First-principles data

Task: estimate the HSE06 result for Cs2MgCl4 [I4/mmm].
Answer: calculated band gap 6.19 eV

Task: estimate the HSE06 result for a substitutional iridium impurity at the calcium site (Ir<sub>Ca</sub>) in V<sub>2</sub>CaO<sub>5</sub> [No. 11] (sublattice concentration 1/4).
Answer: calculated largest E<sub>g</sub> near the Fermi energy 1.110 eV, calculated gap between the highest occupied and lowest unoccupied levels 1.110 eV, net spin magnetic moment per cell 1 Bohr magnetons and largest atomic spin magnetic moment 0.706 Bohr magnetons